## Cs2MgH4 (I4/mmm), +1.2% biaxial strain in the (100) plane
PBEsol results
elastic strain energy: 0.592 meV/atom
average in-plane stress (σ$_{xx}$ + σ$_{yy}$)/2 (tensile > 0): 0.410 GPa

## Ti3N4 (R-3m)
PET-OMat-S (machine-learned potential) results
G$_{Hill}$: 71.90 GPa
VRH Young's modulus: 194.0 GPa
second-order elastic constant C$_{11}$: 397.6 GPa
second-order elastic constant C$_{12}$: 177.1 GPa
second-order elastic constant C$_{13}$: 144.6 GPa
second-order elastic constant C$_{33}$: 257.5 GPa

## HfPtS$_4$ (P$\bar{3}$m1), cell parameters taken from HfZrS$_4$
r2SCAN+rVV10 results
calculated minimum direct energy gap: 1.690 eV

## ReIn (P6/mmm)
SCAN+rVV10 results
formation energy: 0.3 eV per atom

## In$_4$NAs$_3$ (Amm2), (001) biaxial strain, ε = -2.25%
PBEsol results
N(E) within ~0.2 eV of E$_F$: 0.150 states/eV per atom
elastic strain energy: 5.179 meV/atom
average in-plane stress (σ$_{xx}$ + σ$_{yy}$)/2 (tensile > 0): -1.566 GPa

## hexagonal GaTe (P63/mmc), +3.6% shear strain between [11-20] and [1-100]
rVV10 results
N(E) within ~0.2 eV of E$_F$: 0.027 states/eV per atom
elastic strain energy: 2.988 meV/atom
shearing stress: 0.850 GPa

## Sc$_3$CoIn$_2$ (P4/mmm)
PET-OMat-S (machine-learned potential) results
formation energy: -0.4 eV per atom

## OsTlOCl$_4$ (C2/m)
SCAN+rVV10 results
remark: doubtful: it includes the strain energy of another functional's geometry
formation energy: -0.9 eV per atom